Simulation summary

Compound; Symmetry; System; Theory; Remark; Effective mass of electrons [m_e]
Zn3BeSe4; P-43m; -; HSE06; -; 0.16
GaAuSe2; R-3m; -; r2SCAN; doubtful: the gap is so narrow that the bands may be inverted; 0.10
Ba2Cu2Cd2S5; C2/m; -; r2SCAN; -; 0.27
ordered Mg0.5Cd0.5S0.25Se0.75; P3m1; -; PBEsol+D3(BJ); -; 0.13
ordered Ga0.6Al0.4P0.6As0.4; R3m; -; r2SCAN; -; 0.38
YKCs2Br6; Fm-3m; biaxially strained by +1.2% in the (001) plane; PBEsol; doubtful: two programs disagree under PBEsol; 0.76
fergusonite NbYO4; -; -; PBEsol; doubtful; 1.33
CsNa2SbSe4; I-42m; +1.6% uniaxial strain along [100], other dimensions held; HSE06; -; 0.82
Na2GeMoN4; I-4; -; r²SCAN-L; -; 0.67
GaAuS2; I-42d; -; HSE06; -; 0.13
Y2SeO6; I-42m; -3% biaxial strain in the (110) plane, other dimensions held; GLLB-SC; -; 0.92
PbCd3S2Te2; R3m; -; PBEsol; -; 0.15
ordered Ga0.625Al0.375P0.125Sb0.875; Pmm2; -; PBEsol; doubtful: the gap is so narrow that the bands may be inverted; 0.12
ordered Sn0.75Ge0.25SSe; P2/m; -; rev-vdW-DF2; doubtful; 0.35
ordered LiLuPdSi0.5Ge0.5; R3m; -; r2SCAN; -; 0.36
ordered Cd0.5Mg0.5Se0.25Te0.75; P3m1; -; LDA; -; 0.10
TiGeO4; I-4; -; PBEsol; -; 2.05
SiSn; P3m1; -0.75% biaxial strain in the (0001) plane; r2SCAN; -; 0.26
CdPb3S2Se2; R3m; biaxially strained by -0.75% in the (11-20) plane; PBEsol; doubtful; 0.14
CaCu2SiSSe3; Cm; -; LDA; -; 0.17
LiKTeBr4Cl2; C2; -; HSE06; -; 1.15
ordered Mg0.5Cd0.5Se0.75Te0.25; C2; -; r2SCAN; -; 0.17
FeSi2; Cmce; biaxially strained by -3% in the (100) plane; HSE06; doubtful: two programs disagree under PBEsol; 4.97
C14H24Si2; C2/m; 0.5 GPa; AK13; doubtful; 4.94
Zn2CdSe3; Cmc21; -; PBEsol; -; 0.08
CH6BF4N3; R3m; 3 GPa; mTASK; -; 2.83
C5H10F6N2O4Se2; P2_1/c; -; rVV10; doubtful; 6.69
ilmenite-type NbLiO3; R-3; +2.25% uniaxial strain parallel to [1-100]; mBEEF; doubtful; 2.28
Na2NiO2; Immm; -0.5% biaxial strain in the (100) plane; mBJ; -; 2.09
MgHgZn2Te4; Ama2; -; LDA; -; 0.05
LuLiS2; R-3m; -4.5% biaxial (0001) strain at constant perpendicular cell length; r2SCAN; -; 0.39
HfCa2O4; I4/mmm; -; r2SCAN; -; 0.52